We ran harmonic transition-state theory on r2SCAN+rVV10//rev-vdW-DF2 on the reaction Pt(CH3)2(cod)* + O* → Pt(cyclo[CH2CH2CHCHCH2CHCHCH])(CH3)2* + OH* on Pt(111) (cod: 1,5-cyclooctadiene) (remark: the same calculation in rev-vdW-DF2 missed its lab check on barriers) and found that its common logarithm of the rate constant of the forward reaction in s⁻¹ per site, at 200 °C and unit coverages is 3.1, its common logarithm of the rate constant of the forward reaction in s⁻¹ per site, at 300 °C and unit coverages is 5.0 and its common logarithm of the rate constant of the forward reaction in s⁻¹ per site, at 400 °C and unit coverages is 6.3.
When the gas-phase reaction of Pt(CH<sub>3</sub>)<sub>2</sub>(cod) and Zn(C<sub>2</sub>H<sub>5</sub>)<sub>2</sub> yielding Pt(C<sub>2</sub>H<sub>5</sub>)(CH<sub>3</sub>)(cod) and Zn(C<sub>2</sub>H<sub>5</sub>)(CH<sub>3</sub>) (cod: 1,5-cyclooctadiene) is calculated with ωB97X-D3(BJ), the bond length r(Pt–C) (reactant 1, reacting bond) is 2.06 angstrom, the first-reactant Mayer bond order for the Pt–C bond that undergoes reaction is 0.93, the Hirshfeld atomic charge on platinum in reactant 1 is 0.36 e, the length of the reacting Zn–C bond in the second reactant is 1.96 angstrom, the MBO of the reacting Zn–C bond in reactant 2 is 0.97 and the charge on the zinc centre in the second reactant by Hirshfeld partitioning is 0.48 e.
When monolayer WS<sub>2</sub> with an adsorbed Ti_5 cluster (most stable configuration found, no reaction with the surface) is calculated with rev-vdW-DF2 (remark: the same calculation in r2SCAN+rVV10 missed its lab check; the intact adatom is only metastable; rests on an intact structure that is metastable against reacting with the surface), the E<sub>b</sub>/n relative to isolated adatoms (positive = attractive) is 1.58 eV and the E<sub>detach</sub> (one atom to an isolated adatom) is 1.97 eV.
When gaseous VH(NHMe)3⁻ (anion of: hydridotris(methylamido)vanadium) is calculated with ωB97M-V//ωB97X-D3(BJ), the multiplicity of the electronic ground state is 3.
We ran transition-state theory on r2SCAN+rVV10 with PBEsol's prefactor on a single Sb atom adsorbed at the B step edge (triangular microfacet) of Ti(0001) (remark: this method missed its lab check on barriers) and found that its single-path hop rate of a step-attached adatom along the step foot at 25 °C is 4.4e+07 s⁻¹, its single-path hop rate of a step-attached adatom along the step foot at 100 °C is 3.9e+08 s⁻¹, its single-path hop rate of a step-attached adatom along the step foot at 250 °C is 4.7e+09 s⁻¹ and its single-path hop rate of a step-attached adatom along the step foot at 400 °C is 1.9e+10 s⁻¹.
When lone manganese atom on a free-standing one-layer 1H-MoSe<sub>2</sub> membrane with a small pore of two neighbouring missing Se columns is calculated with rev-vdW-DF2 on r2SCAN+rVV10 geometries (remark: the same calculation in r2SCAN+rVV10 missed its lab check), the adsorption energy at the most stable site, relative to the isolated atom (positive = bound) is 3.55 eV and the energy at the most stable site relative to an adatom on the pristine sheet is -2.94 eV.
When vacancy-compensated Al-doped zinc-blende ZnO (Al on 4.17% and vacancies on 2.08% of cation sites) (0 GPa, Zn<sub>45</sub>Al<sub>2</sub>O<sub>48</sub> quasirandom supercell, single configuration) is calculated with HSE06 on r2SCAN+rVV10 geometries (remark: not checked against measurements), the energy relative to the wurtzite-type (B4) structure is 23.5 meV per formula unit.
When an O atom (bonded to 1 Ga and 3 Zn; 2.83 Å from the defect) at interstitial H (charge -1; as H on metal; nearest metals Zn at 1.6 Å, Zn at 1.7 Å, Ga at 3.3 Å, Zn at 3.4 Å and Zn at 3.5 Å) in non-crystalline Ga-Zn oxide of metal composition Ga:Zn = 1:5 is calculated with r²SCAN (remark: not checked against measurements; a learned potential made the glass; usually not the lowest form at this charge; includes a lasting rearrangement of the glass; without the cell's charged background, about 0.2 eV higher per unit of positive charge; with the core hole its sign may differ), the initial-state contribution to the O 1s binding energy shift from the average over O atoms in the defect-free film is -0.04 eV and the initial-state O 1s core-level binding energy shift relative to the same atom in the defect-free structure is 0.09 eV.
When indium diffusion along the Σ11 (113)[1-10] symmetric tilt grain boundary in face-centered cubic rhodium is calculated with RPBE (remark: the same calculation in r2SCAN missed its lab check), the migration energy of the In–vacancy pair on Rh sites along [1-10] is 1.38 eV and the migration energy of the In–vacancy pair on Rh sites along [33-2] is 2.02 eV.
We ran r²SCAN on Re on Ga's site in wurtzite GaN (P63mc) (charge +4) (remark: such values missed their lab check) and found that its N 1s BE(defective) − BE(pristine), initial state only, 3-atom mean for the lower-valued of 2 kinds of site at 1.8 Å from the defect centre is 3.19 eV, its initial-state N 1s core-level binding energy shift relative to the pristine crystal for an atom 1.8 Å from the defect center (higher value of 2 inequivalent site types at that distance) is 3.31 eV and its N 1s initial-state CLS (binding-energy scale, perfect-crystal reference) of one atom at a distance of 3.2 Å from the defect centre is 1.64 eV.
We ran HISS on interstitial H at the interfaces of SiO<sub>2</sub> on both polar surfaces of Al<sub>0.25</sub>Ga<sub>0.75</sub>N (3.4 Å into the Al0.25Ga0.75N from interface 1, the metal face, (0001), of Al0.25Ga0.75N against SiO2, bonded to 1 N at charge +1, bonded to 2 Al + 1 Ga at charge -1, Fermi level at the VBM of Al0.25Ga0.75N, against H2 molecules) (remark: one site in one model; its depth differs with its charge; not checked against measurements) and found that its formation energy of the defect with charge q = +1 is -1.24 eV and its formation energy of the defect with charge q = -1 is 5.25 eV.
When wurtzite-type Zn<sub>0.67</sub>Mg<sub>0.33</sub>O containing Ti at 4.17% of cation sites and charge-balancing cation vacancies at 4.17% of cation sites (zero pressure, single Zn<sub>28</sub>Mg<sub>16</sub>Ti<sub>2</sub>O<sub>48</sub> SQS realization, uniform (no nucleation or domain walls) switching through the layered hexagonal structure) is calculated with r2SCAN+rVV10, the mean anion displacement between the two polarization states, relative to the cations is 0.997 angstrom and the mean effective charge of an anion over its switching displacement is -1.99 e.
We ran HSE06 on an Ag<sub>In</sub> center in ordered In<sub>0.5</sub>Al<sub>0.5</sub>P (P-4m2) and found that its highest stable charge q is 1 e and its minimum stable charge state is -2 e.
When Si<sub>2</sub>H<sub>6</sub>* → 2 SiH<sub>3</sub>* over Co–Si-terminated CoSi(100) bearing 3.4 CH<sub>2</sub>CHCH<sub>2</sub> per nm² (in-plane cell area 1.17 nm²) is calculated with RPBE//rev-vdW-DF2 (remark: the layer rearranges into a higher form than its reference, and a lower one may exist; an adsorbed state may be short-lived; it may split as it lands; only an estimate, as no saddle converged), the activation barrier relative to the adsorbed reactant is 1.11 eV.
When the v<sub>Al</sub>–Ga<sub>Al</sub> pair in AlN (charge -2, spin 1/2, about Cs symmetry, nucleus: Al with 4 N at 1.88 to 1.90 Å, 4.6 Å from the atom with the most spin, mean of 2 alike) is calculated with PBEsol on HSE06 geometries, the e²qQ/h of ²⁷Al is 2.05 MHz and the Voronoi atomic spin population ρ is 0.003 electrons.
We ran r²SCAN on an O atom (bonded to 1 In and 3 Zn; 3.37 Å from the defect) at interstitial H (charge -1; as H on metal; nearest metals Zn at 1.6 Å, Zn at 1.8 Å, Zn at 2.5 Å, In at 2.9 Å and Zn at 3.3 Å) in non-crystalline In-Zn oxide of metal composition In:Zn = 1:2 (remark: such values missed their lab check; a learned potential made the glass; usually not the lowest form at this charge) and found that its ¹⁷O QCC (C_Q) is -3.04 MHz and its quadrupolar asymmetry parameter η<sub>Q</sub> is 0.68.
We ran HSE06 on r2SCAN+rVV10 geometries on lutetium-doped ZrO<sub>2</sub> in the polar Pca2_1 phase, Lu on 6.25% of cation sites with compensating V_O on 1.56% of O sites (Zr<sub>30</sub>Lu<sub>2</sub>O<sub>63</sub> SQS (one configuration), (001) film strained biaxially by +2%, collective polarization reversal, anions crossing the cation planes, Pbcm-mediated) and found that its theoretical band-gap energy (at the transition state) is 4.38 eV.
We ran r2SCAN+rVV10 on a BP/MoSSe heterobilayer (BP above, MoSSe ordered S–Mo–Se bottom to top) in the AbA Ba stacking (sites labeled bottom to top, uppercase for anions and lowercase for cations, strained to the same lattice parameter) (remark: not checked against measurements) and found that its interlayer gap Δz between the interfacial atomic planes is 3.629 angstrom, its potential step (top vacuum minus bottom vacuum) is 827.6 mV, its wavenumber of the rigid-layer shear mode is 12.1 1/cm, its interlayer breathing mode frequency in the rigid-layer approximation is 51.1 1/cm and its electron transfer from the bottom layer to the top layer is -4.04 ×10¹² cm⁻².
When tetragonal (P42/nmc) ZrO<sub>2</sub> with S on 3.12% of the anion sites (relaxed lattice, Zr<sub>32</sub>O<sub>62</sub>S<sub>2</sub> simulation cell) is calculated with HSE06 on r2SCAN+rVV10 geometries (remark: not checked against measurements; the tetragonal cell is distorted, and is tetragonal only on average), the HOMO energy relative to the polar Pca2_1 phase, anion-aligned is -0.20 eV and the E<sub>CBM</sub> − E<sub>CBM</sub>(polar Pca21 phase), aligned at the anions is 0.14 eV.
We ran HSE06 ΔSCF on r2SCAN geometries on S on As's site next to a vacancy of As in CuAu-I ordered InGaAs2 (P-4m2) (In and Ga in alternate (001) planes (the real alloy is mostly random), charge 0, atom: S with 2 Ga at 2.41 to 2.42 Å and 1 In at 2.58 Å, part of the defect) (remark: such values missed their lab check, which had only other elements; one k-point can split like atoms by about 0.3 eV) and found that its S 2p core-level shift with respect to S_As in the +1 charge state is -0.67 eV.
When an O<sub>i</sub> center in ordered Mg<sub>0.5</sub>Zn<sub>0.5</sub>Se (P-4m2) (chemically ordered alloy) is calculated with DD-RSH-CAM (remark: a lower state may be missing; this method missed its lab check), the (+1/0) charge transition level above the VBM is 0.57 eV, the donor ionization energy (+1/0) is 3.19 eV, the (0/−2) charge transition level above the VBM is 2.35 eV and the (0/−2) charge transition level below the CBM is 1.40 eV.
We ran LAK ΔSCF on r2SCAN geometries on an O atom (neighbours Zn at 1.97 Å (which has 4 O), In at 2.23 Å (5 O), In at 2.27 Å (5 O), In at 2.33 Å (6 O); 2.8 Å from the defect) at interstitial H (charge -1; as H on metal; nearest metals In at 1.7 Å, In at 1.8 Å, In at 2.7 Å, Zn at 3.4 Å and Zn at 3.6 Å) in amorphous In-Zn oxide (In:Zn = 5:1) (remark: not checked against measurements; a learned potential made the glass; usually not the lowest form at this charge; without the cell's charged background, about 0.2 eV higher per unit of positive charge) and found that its O 1s core-level shift (CLS) from the mean O binding energy in the pristine film is -0.43 eV.
When an O atom (bonded to 1 In, 1 Ga and 1 Zn; 3.97 Å from the defect) at interstitial H (charge -1; as a hydroxyl; nearest metals Ga at 2.5 Å, In at 2.6 Å, Zn at 2.6 Å, Zn at 3.0 Å and In at 3.1 Å) in amorphous In-Ga-Zn-O (In:Ga:Zn = 3:2:1) is calculated with HSE06 on r2SCAN geometries (remark: such values missed their lab check; a learned potential made the glass; it may ionize in a larger cell; metals trap two of the electrons, and in HSE06 such forms are almost never as stable as charge +1; includes a lasting rearrangement of the glass), the ¹⁷O QCC (C_Q) is 4.88 MHz.
We ran r2SCAN+rVV10 on Cs/1H-MoTe<sub>2</sub> free-standing monolayer with one Te2 double vacancy, both Te atoms of a column removed (one Cs atom) (as adsorbed) and found that its Bader charge on the Cs atom is 0.84 e, its Hirshfeld atomic spin moment, Cs is 0.00 Bohr magnetons, its M<sub>tot</sub> is 1 Bohr magnetons, its nearest-neighbor Cs–Te distance is 3.95 angstrom and its nearest-neighbor Cs–Mo distance is 4.15 angstrom.